With HSE06, we obtain for an O atom (bonded to 4 Hf at 2.17 to 2.27 Å; 2.0 Å into the amorphous HfO2 from the interface) in a stack of HfO2 on SiO2 (both amorphous) (remark: one small model of the interface) an intrinsic-atomic-orbital (IAO) charge of O (ground state) of -0.81 e.
With HSE06, we obtain for an O atom (bonded to 3 Hf at 2.05 to 2.11 Å; 4.0 Å from the defect's centre; 3.9 Å into the amorphous HfO2 from the interface) at an O vacancy (charge +2; 5.8 Å into the amorphous HfO2 from the interface) in a stack of HfO2 on InGa3Zn2O8 (both amorphous) (remark: one small model of the interface) an intrinsic-atomic-orbital (IAO) charge of O (ground state) of -0.76 e.
With HSE06, we obtain for an O atom (bonded to 2 Si at 1.61 to 1.65 Å with an angle of 135°; 3.3 Å from the defect's centre; 0.5 Å into the amorphous SiO2 from the interface) at a Si dangling bond (backed by three Si, a centre of the Pb family) (charge 0; spin moment 1 μB; 1.0 Å into the Si from the interface) in a stack of SiO2 on Si(110) (remark: one small model of the interface) an intrinsic-atomic-orbital (IAO) charge of O (ground state) of -0.89 e.
Calculations on an O atom (bonded to 2 Si at 1.60 to 1.67 Å with an angle of 137°; 3.2 Å from the defect's centre; 1.0 Å into the amorphous SiO2 from the Si/SiO2 interface at the channel's lower face) at a Si dangling bond (backed by three Si) (charge -1; 0.4 Å into the Si from the Si/SiO2 interface at the channel's lower face) in a stack of Al-incorporated HfO2/SiO2 on Si(001) with HSE06 (remark: one small model of the interface) yield an intrinsic-atomic-orbital (IAO) charge of O (ground state) of -0.91 e.
Calculations on an O atom (bonded to 2 Si at 1.61 to 1.62 Å with an angle of 140°; 6.2 Å into the amorphous SiO2 from the interface) in a stack of SiO2 (amorphous) on Ga2O3(010) (β phase) with HSE06 (remark: one small model of the interface) yield an intrinsic-atomic-orbital (IAO) charge of O (ground state) of -0.92 e.